First-principles data

We ran DFT-LDA on the (11-20) facet of trigonal GaAlNP (P3m1) (3.5 Å film) and found that its computed energy gap is 2.36 eV.